Simulation summary

Formula & System & Theory & Remark & log10 of the net rate per site in s⁻¹ at 150 °C, for this reaction in the absence of competing ones & log10 of the net rate per site in s⁻¹ at 250 °C, for this reaction in the absence of competing ones & log10 of the net rate per site in s⁻¹ at 350 °C, for this reaction in the absence of competing ones & log10 of the net rate per site in s⁻¹ at 450 °C, for this reaction in the absence of competing ones \\
\hline
amorphous SiO2 with 4.1 OH per nm² & reaction O-H* + Ru(EtCp)(dmpd) → O-Ru(EtCp)* + Hdmpd (Ru(EtCp)(dmpd) = (2,4-dimethylpentadienyl)(ethylcyclopentadienyl)ruthenium), 1.45 nm² cell, gas at 10 Pa & transition-state theory on optB88-vdW//r2SCAN+rVV10 & r2SCAN+rVV10 missed its lab check on sticking probabilities; an approximate top, which may be no true saddle; one patch of a glass that a learned potential made; the product can fall back, so it assumes a further step that takes 1 s; the slab has a lower form & -1.6 & -0.2 & 0.7 & 1.3 \\